Calculated properties

HSE06 run on (110) SnTe₂ surface (Pa3̄, #205), 7.9 Å thick layer (remark: doubtful: this k-mesh is coarse for a metal) finished: E_vac − E_CBM = 4.33 eV
PBEsol run on MgHg4SeTe4 (Imm2), (010) surface, 6.8 Å film finished: E_vac − E_CBM = 4.28 eV